Computed values

HISS gives model 2 of the a-SiO2/a-InGaZnO4 interface with a nearby oxygen vacancy (distance from interface 1 into the amorphous SiO2: 1.7 Å) (remark: one site in one model; one charge is only metastable; includes a wider rearrangement of the stack; the same calculation in HSE06 missed its lab check) a 0/-1 CTL referenced to the VBM of amorphous InGaZnO4 of 4.48 eV.